1. ordered MgTi₀.₅Zr₀.₅O₃ (#146): rigid-ion Morse (force field) arithmetic mean of the Voigt and Reuss shear moduli 70.96 GPa, Hill-averaged Young's modulus 184.7 GPa, elastic modulus C11 305.0 GPa, elastic modulus C12 125.8 GPa, elastic modulus C13 83.49 GPa, elastic modulus C33 225.8 GPa
2. B2 ScAg (Pm-3m): SevenNet-l3i5 (machine-learned potential) arithmetic mean of the Voigt and Reuss shear moduli 19.21 GPa, Hill-averaged Young's modulus 52.77 GPa, elastic modulus C11 83.94 GPa, elastic modulus C12 62.32 GPa, elastic modulus C44 28.21 GPa, isotropic Poisson ratio (VRH) 0.373
3. TiSiO₄ (#113): rigid-ion Morse (force field) arithmetic mean of the Voigt and Reuss shear moduli 137.6 GPa, Hill-averaged Young's modulus 350.6 GPa, elastic modulus C11 397.6 GPa, elastic modulus C12 145.0 GPa, elastic modulus C13 186.2 GPa, elastic modulus C33 533.3 GPa
4. Fe-Co-Pt compound Fe₃CoPt₂ (#156): EAM (force field) arithmetic mean of the Voigt and Reuss shear moduli 44.98 GPa, Hill-averaged Young's modulus 124.2 GPa, elastic modulus C11 238.0 GPa, elastic modulus C12 172.7 GPa, elastic modulus C13 120.0 GPa, elastic modulus C33 261.5 GPa
5. SrCaAsBr (#123): GGA-PBEsol (remark: doubtful) arithmetic mean of the Voigt and Reuss shear moduli 23.51 GPa, Hill-averaged Young's modulus 59.17 GPa, isotropic Poisson ratio (VRH) 0.258, polycrystalline longitudinal sound velocity 4.183 km s⁻¹, polycrystalline shear wave velocity 2.388 km s⁻¹, Debye temperature from elastic wave velocities 258.8 K
6. Mo2WS9 (P-3m1): PET-MAD-S 1.6 (machine-learned potential) arithmetic mean of the Voigt and Reuss shear moduli 31.83 GPa, Hill-averaged Young's modulus 86.72 GPa, elastic modulus C11 147.1 GPa, elastic modulus C12 72.61 GPa, elastic modulus C13 95.29 GPa, elastic modulus C33 123.8 GPa
7. GeZr₃O₈ (#166): SevenNet-0 (machine-learned potential) arithmetic mean of the Voigt and Reuss shear moduli 79.81 GPa, Hill-averaged Young's modulus 212.5 GPa, elastic modulus C11 311.7 GPa, elastic modulus C12 150.3 GPa, elastic modulus C13 172.4 GPa, elastic modulus C33 279.6 GPa
8. SrMgO2 (R-3m): rigid-ion Morse (force field) arithmetic mean of the Voigt and Reuss shear moduli 44.96 GPa, Hill-averaged Young's modulus 118.2 GPa, elastic modulus C11 142.5 GPa, elastic modulus C12 89.76 GPa, elastic modulus C13 72.31 GPa, elastic modulus C33 211.1 GPa
9. CdO (Fm-3m): r²SCAN arithmetic mean of the Voigt and Reuss shear moduli 52.22 GPa, Hill-averaged Young's modulus 140.3 GPa, elastic modulus C11 221.7 GPa, elastic modulus C12 113.8 GPa, elastic modulus C44 51.07 GPa, isotropic Poisson ratio (VRH) 0.344
10. ordered Hf₀.₅Zr₀.₅N (#12): MACE-MPA-0 (machine-learned potential) arithmetic mean of the Voigt and Reuss shear moduli 129.9 GPa, Hill-averaged Young's modulus 334.5 GPa, isotropic Poisson ratio (VRH) 0.288, polycrystalline longitudinal sound velocity 6.493 km s⁻¹, polycrystalline shear wave velocity 3.543 km s⁻¹, Debye temperature from elastic wave velocities 514.6 K
11. Cd₄Al₆O₁₂S (#217): SevenNet-l3i5+D3(BJ) (machine-learned potential) arithmetic mean of the Voigt and Reuss shear moduli 31.87 GPa, Hill-averaged Young's modulus 86.52 GPa, elastic modulus C11 135.9 GPa, elastic modulus C12 83.70 GPa, elastic modulus C44 36.43 GPa, isotropic Poisson ratio (VRH) 0.357
12. ordered Si₀.₅Ge₀.₅ (#156): MACE-MPA-0 (machine-learned potential) arithmetic mean of the Voigt and Reuss shear moduli 45.01 GPa, Hill-averaged Young's modulus 113.4 GPa, elastic modulus C11 140.4 GPa, elastic modulus C12 53.91 GPa, elastic modulus C13 38.88 GPa, elastic modulus C33 163.4 GPa